At the LAK on r2SCAN geometries level, a Ga atom (bonded to 5 O; 3.92 Å from the defect) at an O vacancy (charge 0; the missing O was bonded to 1 In and 2 Ga; nearest metals Ga at 1.4 Å, In at 1.7 Å, Ga at 2.6 Å, Ga at 3.5 Å and Ga at 3.5 Å) in amorphous oxide of In and Ga in the atomic ratio 1:5 (remark: such values missed their lab check; a learned potential made the glass; includes a lasting rearrangement of the glass) shows a quadrupole interaction constant C_Q of the ⁷¹Ga nucleus of 16.4 MHz.
According to r2SCAN meta-GGA, a Ga atom (bonded to 4 O at 1.84 to 1.87 Å) in amorphous oxide of Ga and Zn in the atomic ratio 2:1 (defect-free, quenched sample 7) (remark: such values missed their lab check; a learned potential made the glass) has a quadrupole interaction constant C_Q of the ⁷¹Ga nucleus of -15.4 MHz and an asymmetry parameter of the nuclear quadrupole interaction of 0.73.
According to LAK on r2SCAN geometries, a Ga atom (neighbours O at 1.87, 1.88, 1.89 and 2.09 Å; H at 1.63 Å; nearest metal Ga at 2.65 Å; 1.63 Å from the defect) at an O vacancy holding one H (charge -1; as H on metal; the missing O was bonded to 2 Ga and 2 Zn; nearest metals Zn at 1.6 Å, Ga at 1.8 Å, Ga at 2.1 Å, Zn at 2.2 Å and Ga at 3.2 Å) in amorphous oxide of Ga and Zn in the atomic ratio 5:1 (remark: such values missed their lab check; a learned potential made the glass; metals trap two of the electrons) has a quadrupole interaction constant C_Q of the ⁷¹Ga nucleus of -12.0 MHz and an asymmetry parameter of the nuclear quadrupole interaction of 0.55.
At the LAK on r2SCAN geometries level, a Ga atom (bonded to 4 O; 3.19 Å from the defect) at an O vacancy holding two H (charge +2; as one H on metal and a hydroxyl; the missing O was bonded to 2 In and 1 Ga; nearest metals Ga at 1.9 Å, In at 2.7 Å, Ga at 3.0 Å, Ga at 3.2 Å and In at 3.4 Å) in amorphous oxide of In and Ga in the atomic ratio 1:2 (remark: such values missed their lab check; a learned potential made the glass) shows a quadrupole interaction constant C_Q of the ⁷¹Ga nucleus of 13.4 MHz.